Q: What does DFT-PBEsol give for Pd₃Ni₅Ge₄ (palladium nickel germanide) (No. 6)?
A: The DOS near E_F (about ±0.4 eV) is 0.498 states/eV per atom.